We ran BEEF-vdW on rev-vdW-DF2 geometries on an ordered monolayer of the sulfonic acid C12H26O3S (R-SO3H → RSO3* + H*, R = dodecyl, H* on a surface anion) on bare rutile GeO2(110) (4.2 molecules per nm², 3 per cell) (remark: not checked against measurements; sensitive to the slab's thickness; not every molecule is bonded to the surface) and found that its energy change per molecule on reaction of the gas with the uncoated surface (negative if energy is released) is -2.04 eV.
When an ordered monolayer of the carboxylic acid C3H6O2 (R-COOH → RCOO* + H*, R = ethyl, H* on a surface anion) on bare AlN(10-10) (2.59 molecules per nm², 2 per cell) is calculated with BEEF-vdW on rev-vdW-DF2 geometries (remark: not checked against measurements), the energy change per molecule on reaction of the gas with the uncoated surface (negative if energy is released) is -4.43 eV.
When an ordered monolayer of the carboxylic acid C13H10O2 (R-COOH → RCOO* + ½ H2, R = biphenyl-4-yl) on unmodified RuAl (110) surface (3.19 molecules/nm², 2 per cell) is calculated with BEEF-vdW on rev-vdW-DF2 geometries (remark: not checked against measurements; r2SCAN+rVV10's magnetism here may be an artefact), the energy change per molecule on reaction of the gas with the uncoated surface (negative if energy is released) is -1.33 eV and the work function of the surface without the monolayer is 4.91 eV.
When an ordered monolayer of the phosphonic acid C8H19O3P (R-PO(OH)2 → RPO3H* + ½ H2, R = octyl) on unmodified NiAl (110) surface (4.33 molecules/nm², 1 per cell) is calculated with rev-vdW-DF2 (remark: not checked against measurements), the energy change per molecule on reaction of the gas with the uncoated surface (negative if energy is released) is -2.94 eV, the ΔE_rxn per unit area (vs uncoated surface + gas, negative if exothermic) is -12.7 eV/nm² and the work function of the surface without the monolayer is 4.95 eV.
When an ordered monolayer of the phosphonic acid C11H25O4P (R-PO(OH)2 → RPO3H* + ½ H2, R = 11-hydroxyundecyl) on bare Ir(111) (3.93 molecules per nm², 1 per cell) is calculated with rev-vdW-DF2 (remark: not checked against measurements; a thicker slab probably binds a little more strongly), the energy change per molecule on reaction of the gas with the uncoated surface (negative if energy is released) is -2.24 eV and the ΔE_rxn per unit area (vs uncoated surface + gas, negative if exothermic) is -8.8 eV/nm².
When an ordered monolayer of the phosphonic acid C8H19O3P (R-PO(OH)2 → RPO3H* + ½ H2, R = octyl) on clean Ni(111) single-crystal surface (3.85 molecules/nm², 1 per cell) is calculated with BEEF-vdW on rev-vdW-DF2 geometries (remark: not checked against measurements), the energy change per molecule on reaction of the gas with the uncoated surface (negative if energy is released) is -1.39 eV and the work function of the surface without the monolayer is 5.28 eV.
We ran BEEF-vdW on rev-vdW-DF2 geometries on an ordered monolayer of the carboxylic acid C11H5F17O2 (R-COOH → RCOO* + H*, R = 1H,1H,2H,2H-perfluorodecyl, H* on a surface anion) on bare tetragonal SrTiO3(001), SrO-ended (3.3 molecules/nm², 1 per cell) (remark: not checked against measurements) and found that its energy change per molecule on reaction of the gas with the uncoated surface (negative if energy is released) is -2.74 eV.
When an ordered monolayer of the carboxylic acid C9H18O2 (R-COOH → RCOO* + H*, R = octyl, H* on a surface anion) on bare monoclinic ZrO2(001) (2.48 molecules per nm², 2 per cell) is calculated with r²SCAN+rVV10 on rev-vdW-DF2 geometries (remark: not checked against measurements; the surface may rebuild to a lower form; includes a rearrangement of the surface), the energy change per molecule on reaction of the gas with the uncoated surface (negative if energy is released) is -3.23 eV.
We ran rev-vdW-DF2 on an ordered monolayer of the amine C12H27N (R-NH2 → RNH2*, R = dodecyl) on clean Al(111) single-crystal surface (4.84 molecules/nm², 1 per cell) (remark: not checked against measurements; a thicker slab binds a little more weakly) and found that its energy change per molecule on reaction of the gas with the uncoated surface (negative if energy is released) is -1.53 eV and its ΔE_rxn per unit area (vs uncoated surface + gas, negative if exothermic) is -7.4 eV/nm².
We ran r²SCAN+rVV10 on rev-vdW-DF2 geometries on an ordered monolayer of the thiol C18H38S (R-SH → RS* + ½ H2, R = octadecyl) on unmodified ZrN (100) surface (3.82 molecules/nm², 2 per cell) (remark: not checked against measurements) and found that its energy change per molecule on reaction of the gas with the uncoated surface (negative if energy is released) is -3.66 eV and its work function of the surface without the monolayer is 2.28 eV.
When an ordered monolayer of the phosphonic acid C12H24F3O3P (R-PO(OH)2 → RPO3H* + ½ H2, R = 12,12,12-trifluorododecyl) on clean Cu(100) single-crystal surface (3.94 molecules/nm², 1 per cell) is calculated with r²SCAN+rVV10 on rev-vdW-DF2 geometries (remark: not checked against measurements), the energy change per molecule on reaction of the gas with the uncoated surface (negative if energy is released) is -2.96 eV and the work function of the surface without the monolayer is 4.66 eV.
We ran optB88-vdW on rev-vdW-DF2 geometries on an ordered monolayer of the phosphonic acid C18H39O3P (R-PO(OH)2 → RPO3* + H2, R = octadecyl) on clean Rh(111) single-crystal surface (4.02 molecules/nm², 1 per cell) (remark: not checked against measurements) and found that its energy change per molecule on reaction of the gas with the uncoated surface (negative if energy is released) is -3.01 eV.
We ran optB88-vdW on rev-vdW-DF2 geometries on an ordered monolayer of the carboxylic acid C13H26O2 (R-COOH → RCOO* + H*, R = dodecyl, H* on a surface anion) on bare MgO(100) (3.79 molecules per nm², 1 per cell) (remark: not checked against measurements) and found that its energy change per molecule on reaction of the gas with the uncoated surface (negative if energy is released) is -2.84 eV.
When an ordered monolayer of the phosphonic acid C7H9O3P (R-PO(OH)2 → RPO3H* + H*, R = benzyl, H* on a surface anion) on unpassivated (110) face of rutile-structured SnO2 (2.33 molecules/nm², 1 per cell) is calculated with BEEF-vdW on rev-vdW-DF2 geometries (remark: not checked against measurements; sensitive to the slab's thickness; protons moved, so the layer isn't quite the equation's product), the energy change per molecule on reaction of the gas with the uncoated surface (negative if energy is released) is -3.40 eV.
We ran r²SCAN+rVV10 on rev-vdW-DF2 geometries on an ordered monolayer of the alcohol C12H26O (R-OH → RO* + ½ H2, R = dodecyl) on bare Pt(111) (4.28 molecules per nm², 2 per cell) (remark: not checked against measurements) and found that its energy change per molecule on reaction of the gas with the uncoated surface (negative if energy is released) is -0.61 eV and its work function of the surface without the monolayer is 5.84 eV.
When an ordered monolayer of the alcohol C10H5F17O (R-OH → RO* + H*, R = 1H,1H,2H,2H-perfluorodecyl, H* on a surface anion) on unpassivated (110) face of rutile-structured TiO2 (3.49 molecules/nm², 2 per cell) is calculated with BEEF-vdW on rev-vdW-DF2 geometries (remark: not checked against measurements; sensitive to the slab's thickness; protons moved, so the layer isn't quite the equation's product), the energy change per molecule on reaction of the gas with the uncoated surface (negative if energy is released) is -1.73 eV.
When an ordered monolayer of the sulfonic acid C8H18O3S (R-SO3H → RSO3* + H*, R = octyl, H* on a surface anion) on hexagonal La2O3, clean (0001) surface (3.74 molecules/nm², 2 per cell) is calculated with rev-vdW-DF2 (remark: not checked against measurements; includes a rearrangement of the surface), the energy change per molecule on reaction of the gas with the uncoated surface (negative if energy is released) is -3.14 eV and the ΔE_rxn per unit area (vs uncoated surface + gas, negative if exothermic) is -11.7 eV/nm².
We ran BEEF-vdW on rev-vdW-DF2 geometries on an ordered monolayer of the phosphonic acid C6H6F9O3P (R-PO(OH)2 → RPO3H* + ½ H2, R = 1H,1H,2H,2H-perfluorohexyl) on clean Au(111) single-crystal surface (3.43 molecules/nm², 1 per cell) (remark: not checked against measurements; without the herringbone reconstruction) and found that its energy change per molecule on reaction of the gas with the uncoated surface (negative if energy is released) is -0.46 eV and its work function of the surface without the monolayer is 5.35 eV.
We ran BEEF-vdW on rev-vdW-DF2 geometries on an ordered monolayer of the thiol C4H10S (R-SH → RS* + ½ H2, R = butyl) on bare CoSi2(111), ending in a Si-Co-Si trilayer (4.1 molecules/nm², 2 per cell) (remark: not checked against measurements) and found that its energy change per molecule on reaction of the gas with the uncoated surface (negative if energy is released) is -1.22 eV and its work function of the surface without the monolayer is 5.37 eV.
We ran optB88-vdW on rev-vdW-DF2 geometries on an ordered monolayer of the carboxylic acid C19H38O2 (R-COOH → RCOO* + H*, R = octadecyl, H* on a surface anion) on unmodified RuO2 (110) surface (3.4 molecules/nm², 2 per cell) (remark: not checked against measurements; r2SCAN+rVV10's magnetism here may be an artefact; without spin, though the layer may be magnetic) and found that its energy change per molecule on reaction of the gas with the uncoated surface (negative if energy is released) is -4.51 eV.
When an ordered monolayer of the phosphonic acid C11H23O3P (R-PO(OH)2 → RPO3H* + ½ H2, R = undec-10-enyl) on clean Ag(111) single-crystal surface (4.63 molecules/nm², 1 per cell) is calculated with BEEF-vdW on rev-vdW-DF2 geometries (remark: not checked against measurements), the energy change per molecule on reaction of the gas with the uncoated surface (negative if energy is released) is -1.23 eV and the work function of the surface without the monolayer is 4.65 eV.
We ran optB88-vdW on rev-vdW-DF2 geometries on an ordered monolayer of the phosphonic acid C12H27O3P (R-PO(OH)2 → RPO3H* + H*, R = dodecyl, H* on a surface anion) on α-Al2O3 (surface orientation (1-102), no adsorbates) (4.11 molecules/nm², 1 per cell) (remark: not checked against measurements) and found that its energy change per molecule on reaction of the gas with the uncoated surface (negative if energy is released) is -5.49 eV.